Calculated properties

* bilayer of BiTeI (I-Bi-Te from the bottom) on BiTeI (Te-Bi-I from the bottom) sliding from AbC AcB to AbC BaC stacking, sites lettered from the bottom, anions in capitals: LDA (remark: not checked against measurements) a (constrained to the monolayer lattice constant a_ML) 4.281 Å, change in the electrostatic potential jump, upper minus lower vacuum -16.3 mV, switchable 2D polarisation (half the magnitude of the change in vertical dipole per unit area) 0.072 pC/m, sliding activation barrier E_a 18.85 meV per unit cell, sliding energy barrier per unit area 1.187 meV Å⁻², interlayer shear strength 249 MPa
* 4-layer GaS with AbbA CaaC AbbA BccB stacking, sites lettered from the bottom, anions in capitals: r2SCAN+rVV10 a (constrained to the monolayer lattice constant a_ML) 3.576 Å
* α-In₂Se₃-type GaInS₃ monolayer ordered S-Ga-S-In-S upward, relaxed from a polar start, fourfold metal below and sixfold above: LDA (remark: not checked against measurements) lattice parameter a 3.707 Å, thickness from atomic positions (z_max − z_min) 6.05 Å, middle-anion height above the mean metal plane 0.274 Å, out-of-plane 2D polarization (positive upward) -14.40 pC/m, ΔV (vacuum above minus vacuum below) -1.626 V
* parallel-oriented bilayer of GeI₂ undergoing interlayer sliding from AbC AbC to AbC BcA order, sites lettered from the bottom, anions in capitals: rev-vdW-DF2 (remark: not checked against measurements) a (constrained to the monolayer lattice constant a_ML) 4.231 Å
* 6-layer stack of BN in Ab Ca Bc Ca Ab Bc stacking, sites lettered from the bottom, anions in capitals: LDA (remark: not checked against measurements) a (constrained to the monolayer lattice constant a_ML) 2.489 Å, ΔV (top vacuum − bottom vacuum) 147.7 mV, out-of-plane 2D polarization (positive upward) 1.308 pC/m
* bilayer of HfSSe (Se-Hf-S from the bottom) on GaSe sliding from AbbA BaC to AbbA CbA stacking, sites lettered from the bottom, anions in capitals, strained to a common lattice: LDA (remark: not checked against measurements) lattice parameter a 3.663 Å, change in the electrostatic potential jump, upper minus lower vacuum -70.5 mV, switchable 2D polarisation (half the magnitude of the change in vertical dipole per unit area) 0.312 pC/m, sliding barrier out of AbbA CbA stacking 25.94 meV per unit cell, sliding barrier per area (out of AbbA CbA stacking) 2.232 meV/Å², sliding barrier out of AbbA BaC stacking 6.60 meV per unit cell
* bilayer of GaSe-type GaInS2 (S-Ga-In-S from the bottom) on GaSe-type GaInS2 (S-In-Ga-S from the bottom) sliding from AbbA BccB to AbbA CaaC stacking, sites lettered from the bottom, anions in capitals: optB86b-vdW (remark: not checked against measurements) a (constrained to the monolayer lattice constant a_ML) 3.724 Å, change in the electrostatic potential jump, upper minus lower vacuum 12.8 mV, switchable 2D polarisation (half the magnitude of the change in vertical dipole per unit area) 0.057 pC/m, interlayer shear strength 338 MPa, single-layer 2D elastic constant C11 70.1 N/m, single-layer 2D elastic constant C12 18.3 N/m
* a bilayer of α-In2Se3-type Al2Se3 (fourfold side down) sliding from AbBcA BcCaB to AbBcA CaAbC stacking, sites lettered from the bottom, anions in capitals: optB86b-vdW (remark: not checked against measurements) a (constrained to the monolayer lattice constant a_ML) 3.761 Å